Computed values

r2SCAN-D4//ωB97X-D3(BJ) gives the gas-phase protolysis MoOCl4 + HCOOH → MoO(HCOO)Cl3 + HCl (remark: the same calculation in ωB97M-V missed its lab check on activation energies; the saddle lies below the separated products) a ΔH‡(298 K) relative to separated reactants on the singlet surface of -8.6 kJ/mol. PBEsol + Landauer transport gives the fcc Cu(111) / 1 atomic plane of rock-salt TiN(001) / fcc Cu(111) junction (listed from the bottom up, matched at 5:3:5 surface cells, strained by up to 2.3%, each crystal's close-packed rows turned from the last one's by 14° then 14°, the two leads aligned) (remark: the same calculation in r2SCAN missed its lab check on sharp joins of pure metals; an idealized interface) an ASR (area-specific resistance) of 0.840 fΩ m², a mean electron reflectance of 48.4 % and an area-normalised Landauer conductance, G/A of 0.5763 ×10¹⁵ S/m². harmonic transition-state theory on r2SCAN+rVV10//rev-vdW-DF2 gives the reaction CH2CH* → CH2* + CH* on Ru(10-11) (remark: the same calculation in rev-vdW-DF2 missed its lab check on barriers) a decadic logarithm of the forward rate coefficient in s⁻¹ at 200 °C of 4.9, a decadic logarithm of the forward rate coefficient in s⁻¹ at 300 °C of 6.4, a decadic logarithm of the forward rate coefficient in s⁻¹ at 400 °C of 7.4 and a log10 k_b (s⁻¹ per site, unit coverages) at 300 °C of -4.0. HSE06 gives Os_Mo defect in a free-standing 2H-MoSe2 monolayer (remark: such values missed their lab check) a (+/0) donor level above the valence band of 0.80 eV, a (+/0) donor level below the conduction band of 1.18 eV, an ε(+1/0) − E_vac of -4.93 eV, a (0/-) acceptor level above the valence band of 1.86 eV, a (0/-) acceptor level below the conduction band of 0.12 eV and an ε(0/-1) − E_vac of -3.87 eV. rev-vdW-DF2 predicts that a C6H5C2H5 adlayer on Mo(110) (1.12 nm² cell, PhEt: ethylbenzene) (remark: a forced packing, past saturation) has a work function at an adsorbate density of 3.6 nm⁻² of 3.23 eV and a q_Bader per adsorbate (average, 3.6 nm⁻²) of -1.13 e. r²SCAN gives polar orthorhombic Hf0.5Zr0.5O2 (space group 29) with a cation-site Ti fraction of 12.5% ((111) film, equibiaxial strain 0%, one SQS realization, cell contents Hf14Zr14Ti4O64) (remark: not checked against measurements) an a-axis lattice constant of 5.272 Å, a b-axis length of 5.001 Å and a lattice constant c of 5.053 Å. r²SCAN gives CrB-type scandium monosilicide (remark: not checked against measurements) a Fermi surface area (both spin channels included) of 20.4 Å⁻², a mean Fermi velocity v_F of 4.92 ×10⁵ m/s and a density of states at the Fermi level of 0.488 states/(eV atom). r²SCAN predicts that an extra Na atom in amorphous In2O3 (charge +1, mean over cells' lowest sites) (remark: a learned potential made the glass) has a Bader effective charge of Na, positive for electron loss of 0.85 e and a M_tot of 0 μ_B.